Computed values

V4CoRu5 [P4/mmm] by DFT-r2SCAN => NN V–Ru separation 2.50 Å, NN Co–Ru separation 2.60 Å